Within optB88-vdW, monoclinic InSe in C2/m, #12 (remark: doubtful: it relaxed to a cell whose proportions differ from the given one's by over 8%) is found to have a cell volume per atom of 27.5 Å^3/atom.
Within MACE-MPA-0 (machine-learned potential), orthorhombic CdMnTe<sub>2</sub> in Pmm2, #25 (remark: not the ground state) is found to have a cell volume per atom of 34.8 Å^3/atom.
cubic SrYIr<sub>4</sub> in F-43m, #216 was studied in DFT-r2SCAN, where its cell volume per atom equals 18.4 Å^3/atom.
In4CN2O in I-42m was studied in SCAN, where its cell volume per atom equals 16.0 Å^3/atom.